Computed values

We ran PET-OMat-S (machine-learned potential) on Zr4NiCu3 in P4/mmm and found that its lowest optical phonon at the zone centre (negative if imaginary) is 48.31 cm⁻¹. We ran GGA-PBEsol on Sc3Sb2S in Immm (on the lattice of Sc3As2S) and found that its lowest optical phonon at the zone centre (negative if imaginary) is 45.39 cm⁻¹. We ran PET-MAD-S 1.6+D3(BJ) (machine-learned potential) on ordered In₀.₅Sc₀.₅N in I-42d, no. 122 and found that its lowest optical phonon at the zone centre (negative if imaginary) is 139.0 cm⁻¹. When MgLaCu₂ intermetallic in Fm-3m, no. 225 (+1.2% isotropic strain within the (111) plane) is calculated with GGA-PBEsol, the lowest optical phonon at the zone centre (negative if imaginary) is 57.58 cm⁻¹.